Ge substituting for Al, Ga or In at the In0.5Al0.5As/In0.5Ga0.5As(001) interface, impurity sheet density 1.44×10¹⁴ cm⁻² | r²SCAN | segregation energy (from the interior of In0.5Ga0.5As) 0.01 eV | segregation energy (from the interior of In0.5Al0.5As) -0.09 eV | partition energy (inside In0.5Al0.5As less inside In0.5Ga0.5As) 0.10 eV
ScB2(10-11)/Bi4Te3(10-11) stack | r2SCAN+rVV10 (remark: this method failed a lab check: work of separation) | work of separation 1.59 J/m²
NiSi(001)/B(01-12) interface | r2SCAN+rVV10 with HSE06 band edges (remark: this method failed a lab check: a barrier's change between two metals on one substrate) | electron barrier 1.38 eV | hole barrier 0.68 eV
LaAlO3/BiAl0.5Sc0.5O3 heterojunction, strained to LaAlO3 (001) | a dielectric-dependent hybrid+SOC | hole barrier from the first layer into the second -1.210 eV | computed first layer's gap 5.680 eV | computed second layer's gap 3.278 eV
Mo2N on Ge(111) | r²SCAN | interface energy 1.24 J/m²
Sc3Si5 on Si(111), with segregated Sn | r²SCAN | interface energy 0.66 J/m²
amorphous SiO2/largely crystalline HfO2 with an oxide layer of 75% Dy and 25% Sn | r2SCAN with HSE06's opening (remark: a learned potential made the glass; 4f levels left out) | computed slab gap 4.362 eV
P42/nmc ZrO2(100) on Ibam Na3AgO2(001) | r2SCAN+rVV10 | work of separation 1.32 J/m² | shortest distance across 2.11 Å | interface dipole 2.75 eV
Ru(10-10)/SrMoO4(101) stack | r2SCAN+rVV10 (remark: this method failed a lab check: work of separation) | work of separation 0.87 J/m²
InAs(100) with an AlInAs2(001) [zincblende (100)] overlayer, lattice match 4 | r2SCAN+rVV10 with HSE06 band edges (remark: not checked against measurements) | valence offset (film less substrate) -0.21 eV | conduction offset (film less substrate) 0.90 eV
CdTe(110) with a ZrS2(0001) overlayer | r2SCAN+rVV10 with HSE06 band edges | valence offset (film less substrate) -1.33 eV | conduction offset (film less substrate) -0.95 eV
NiAl(110)/Mo(110) stack | r2SCAN+rVV10 | work of separation 4.20 J/m² | shortest distance across 2.59 Å | contact potential 0.09 eV
ThSe2(100)/InGaAs2(100) [zincblende (110)] stack | r2SCAN+rVV10 | work of separation 0.50 J/m² | shortest distance across 2.39 Å | interface dipole 0.83 eV
P-on-As substitutional defect at the interface of Al0.5Ga0.5As on (001)-oriented GaAs, impurity sheet density 1.56×10¹⁴ cm⁻² | HSE | energy relative to the main interface site (in place of As, in the interior of GaAs) 0.06 eV | energy relative to the main interface site (in place of As, in the first atomic layer of GaAs) 0.03 eV | energy relative to the main interface site (in place of As, in the second atomic layer of Al0.5Ga0.5As) 0.00 eV | energy relative to the main interface site (in place of As, in the interior of Al0.5Ga0.5As) 0.00 eV
Pnnm NiSb2(101) on F-43m ScPdSb(100) | r2SCAN+rVV10 | shortest distance across 2.70 Å | interface dipole 0.85 eV
Pb(001)/anatase-type TiO2(101) interface | r2SCAN+rVV10 (remark: this method failed a lab check: a work of adhesion's change between two substrates) | work of separation 0.45 J/m² | work of adhesion (at most twice the metal's surface energy) 0.45 J/m² | contact angle 93 degrees
ScPt3/AlGaSb2(110) | r²SCAN | interface energy 0.35 J/m²
ErSi on Si(001), with segregated Sn | r2SCAN with HSE06 band edges (remark: this method failed its lab check; 4f levels left out) | electron barrier 0.43 eV | hole barrier 0.69 eV
Rh(111) on Zr-ended SrZrO3(101) (orthorhombic perovskite structure) | r2SCAN+rVV10 (remark: this method failed a lab check: a work of adhesion's change between two substrates) | work of separation 1.61 J/m² | work of adhesion (at most twice the metal's surface energy) 1.61 J/m² | contact angle 113 degrees
ScNi2(100)/TeO2(100) stack | r2SCAN+rVV10 | shortest distance across 1.85 Å | interface dipole -1.24 eV
SrSn2As2(0001)/Ni3Sn4(001) stack | r2SCAN+rVV10 | work of separation 0.92 J/m² | shortest distance across 2.53 Å | contact potential -0.69 eV
amorphous Ti0.6Zr0.4O2 on 4H-SiC | r2SCAN with hybrid band edges (remark: a learned potential made the glass) | hole barrier 2.144 eV
ReRu–HfSiO4 interface | r²SCAN (remark: a learned potential made the glass) | work function of the parted electrode 4.418 eV | unrelaxed work of separation 1.341 J/m²
I4/mmm In(001) on Fm-3m K2Se(111) | r2SCAN+rVV10 with HSE06 band edges (remark: this method failed a lab check: a barrier's change between two metals on one substrate) | electron barrier 0.59 eV | hole barrier 2.37 eV